DFT results

We ran r²SCAN+rVV10 on ZnBa2Si2S7 (No. 15) (at 300 K) and found that its κ_L ∥ a (within one 100 nm grain) is 1.3 W m-1 K-1, its intragranular κ_lat along the b axis (grain size 100 nm) is 1.0 W m-1 K-1 and its c-axis lattice thermal conductivity of a single 100 nm grain is 1.4 W m-1 K-1.